First-principles data

Q: What does HSE06 + SOC give for electrons in the conduction band of laurite (RuS₂)?
A: The Seebeck coefficient at 900 K (doping 1e+18 per cm³) is -514 μV/K, the Seebeck coefficient at 900 K (doping 1e+19 per cm³) is -318 μV/K and the Seebeck coefficient at 900 K (doping 1e+20 per cm³) is -141 μV/K.

Task: estimate the r2SCAN + SOC result for electrons in the conduction band of BRbS₂ in R3̄c.
Answer: Seebeck coefficient at 900 K (doping 1e+18 per cm³) -773 μV/K, Seebeck coefficient at 900 K (doping 1e+19 per cm³) -574 μV/K, Seebeck coefficient at 900 K (doping 1e+20 per cm³) -376 μV/K and Seebeck coefficient at 900 K (doping 1e+21 per cm³) -174 μV/K